First-principles data

[r²SCAN] rhombohedral Sr4 Te3 in R-3m: mass per unit volume = 4.20 g/cm^3, decomposition energy ΔEd (compound minus competing phases) = 53 meV/atom, electronic density of states at the Fermi level N(EF) = 0.18 per eV per atom
[HSE06] cubic ZnS: net magnetic moment μ = 0.00 μB/atom